DFT results

amorphous SiO2 with a surface OH density of 4.1 nm⁻², O atom (in C4H10O2Si; bonded to C and Si; one of 2 alike) of the adsorbed product of the step O-H* + O-Si(OEt)3* → (O)2Si(OEt)2* + EtOH (earlier: Si(OEt)4 binds at O-H and loses OEt as EtOH), adsorption density 0.69 nm⁻² by r²SCAN+rVV10 (remark: one small patch, and a learned potential made the glass; the surface is metastable, as it has a lower form; the product may have lower forms) => internuclear distance of the oxygen-carbon bond 1.44 Å, internuclear distance of the oxygen-silicon bond 1.61 Å, vertical position with respect to the top non-H surface atom prior to adsorption 1.9 Å